First-principles data

Calculations on Ni4O5 (#63) with DFT (r2SCAN) yield a calculated bandgap of 0.00 eV.
With DFT (PBEsol), we obtain for a sheet of CdSnO2 (remark: doubtful) an E_vac − E_CBM of 3.42 eV.